{"compound": "Fe2Mo3O12", "space_group": "Pbcn", "system": "(100) surface, slab: large", "method": "learned potential, on a structure that it relaxed and DFT didn't", "OH adsorption energy from a machine learning potential (structure relaxed with that potential, not DFT) [eV]": 2.15}